pristine Ag(111), ordered monolayer of the phosphonic acid C7H9O3P (R-PO(OH)2 → RPO3H* + ½ H2, R = benzyl) | rev-vdW-DF2 (remark: not checked against measurements; a small difference, which magnifies errors) | energy change per molecule added on taking the packing density from 3.47 to 3.97 per nm² (negative if energy is released) -1.3 eV | energy change per molecule added on taking the packing density from 3.97 to 4.63 per nm² (negative if energy is released) -1.6 eV
bare wurtzite ZnO(10-10), ordered monolayer of the thiol C7H8S (R-SH → RS* + H*, R = benzyl, H* on a surface anion) | BEEF-vdW on rev-vdW-DF2 geometries (remark: not checked against measurements; a small difference, which magnifies errors) | energy change per molecule added on taking the packing density from 2.39 to 2.98 per nm² (negative if energy is released) -1.9 eV | energy change per molecule added on taking the packing density from 2.98 to 3.98 per nm² (negative if energy is released) -1.7 eV
pristine Ir(111), ordered monolayer of the phosphonic acid C12H27O3P (R-PO(OH)2 → RPO3* + H2, R = dodecyl) | BEEF-vdW on rev-vdW-DF2 geometries (remark: not checked against measurements; a thicker slab probably binds a little more strongly; a small difference, which magnifies errors) | energy change per molecule added on taking the packing density from 3.93 to 4.49 per nm² (negative if energy is released) -0.3 eV | energy change per molecule added on taking the packing density from 4.49 to 5.24 per nm² (negative if energy is released) 0.3 eV